First-principles data

## GaHg2CuS4 [I-4], In(Hg) (site 1 of 2), 1 in 8
vdW-DF2 results
remark: doubtful: it includes the strain energy of another functional's geometry
substitutional energy: -1.0 eV

## Mn5B2Ga [I4/mcm]
GGA-PBEsol results
formation energy from the elements: -0.3 eV/atom